DFT results

Formula; Symmetry; System; Theory; Remark; Result
Mg2Cr3TiS8; R-3m; -; DFT (r2SCAN); -; "vibrational free energy (50 K) 46 meV/atom; vibrational free energy (100 K) 44 meV/atom; vibrational free energy (200 K) 33 meV/atom; vibrational free energy (298 K) 12 meV/atom; vibrational free energy (600 K) -92 meV/atom; vibrational free energy (1000 K) -289 meV/atom"
ZnBeTe2; Pmn21; -; DFT (r2SCAN); signs depend on the cell's orientation; "second-harmonic coefficient (d33) 32.6 pm/V; second-harmonic coefficient (d32) -10.2 pm/V; second-harmonic coefficient (d31) -9.27 pm/V"
CaSc2S4; Pnma; holes; r2SCAN + spin-orbit coupling; -; "Seebeck coefficient at 300 K (doping 1e+18 per cm³) 501 μV/K; Seebeck coefficient at 300 K (doping 1e+19 per cm³) 304 μV/K; Seebeck coefficient at 300 K (doping 1e+20 per cm³) 124 μV/K; Seebeck coefficient at 300 K (doping 1e+21 per cm³) 42 μV/K"
M-dysprosium orthoniobate; -; temp. 600 K; DFT (r2SCAN); -; "cubic forces at classical thermal displacements percent of harmonic 20; four phonon percent of heat carrying phonons scattering 13; tunnelling percent of conductivity 22"
Ca2W3O8; Cm; holes; HSE06 + spin-orbit coupling; -; "highest power factor over relaxation time (300 K) 11 ×10¹⁰ W/(m K² s); highest power factor over relaxation time (600 K) 16 ×10¹⁰ W/(m K² s); highest power factor over relaxation time (900 K) 17 ×10¹⁰ W/(m K² s)"
LaRhSi; P213; -; DFT (r2SCAN); -; "highest phonon frequency 385 cm-1; mean phonon frequency 173 cm-1; Debye temperature of the mean phonon frequency 332 K; widest phonon gap 146 cm-1; zero point energy 32.2 meV/atom; isochoric specific heat at 298 K 0.256 J/(g K)"
SrB2C2; I4/mcm; -; DFT (r2SCAN); -; "electron Frohlich coupling 0.498; electron polaron binding 34 meV; electron polaron mass 0.94 m_e; hole Frohlich coupling 0.387; hole polaron binding 27 meV; hole polaron mass 0.57 m_e"
hilgardite-1A (Ca2B5O9Cl·H2O); P1; -; DFT (r2SCAN); -; "strongest infrared line 941 cm-1; strongest infrared line's intensity 2038 km/mol; total infrared intensity 16679 km/mol; highest polar longitudinal frequency 3652 cm-1"